amorphous Hf₀.₅Zr₀.₅O₂ on an amorphous SiO₂ substrate, Hf atom (bonded to 6 O at 1.99 to 2.15 Å; 3.7 Å from the defect's centre; 3.3 Å into the amorphous Hf0.5Zr0.5O2 from the interface) at interstitial H (charge +1; 4.6 Å into the amorphous Hf0.5Zr0.5O2 from the interface) in a stack by r2SCAN ΔSCF on HSE06 geometries (remark: atoms' shifts narrowly missed their lab check; one small model of the interface; the frozen core made Hf's shifts 21% too large in test molecules) => core-level Hf 4f binding-energy shift (relative to the same atom without the defect) 0.20 eV
monoclinic hafnium oxide (P2₁/c), Ti-S pair (Ti_Hf–S_O), charge 0, on the O site with 4 Hf at 2.14 to 2.25 Å, atom: Hf with 6 O at 2.02 to 2.26 Å and 1 S at 2.48 Å, 2.5 Å from the defect by r2SCAN ΔSCF (remark: such values missed their lab check, which had only other elements; the frozen core may make Hf's shifts 10 to 20% too large) => core-level Hf 4f binding-energy shift (relative to the perfect crystal) -0.38 eV, initial-state part of the Hf 4f shift (relative to the perfect crystal) -0.25 eV, final-state (screening) part of the Hf 4f shift (relative to the perfect crystal) -0.13 eV